| formula | space group | system | method | magnetic moment of Ta (in the lowest state) [μB] |
|---|---|---|---|---|
| RhAl | Pm-3m | Ta migration by the vacancy mechanism, on Rh's site, paired with a vacancy of Rh | RPBE on r2SCAN geometries | 0 |